1. sigma-5 (310)[001] symmetric tilt grain boundary in fcc Cu with As impurity, substituting on the most open Cu site, one solute atom per 0.81 nm²: DFT (r2SCAN) (remark: this method missed its lab check) segregation energy from a substitutional site in bulk Cu (negative if bound) -0.30 eV
2. zirconium at the coincidence-lattice interface between Cu(111) and the Al-terminated (0001) face of wurtzite-structure AlN, substituting on the most compressed Cu site, one solute atom per 0.72 nm², matched at 13:9 surface cells, rotated by 13.9°, AlN strained by -2.2% and -2.2%: DFT (r2SCAN) (remark: not checked against measurements; an idealized interface, with no sites tried inside the AlN) segregation energy from a substitutional site in bulk Cu (negative if bound) 0.06 eV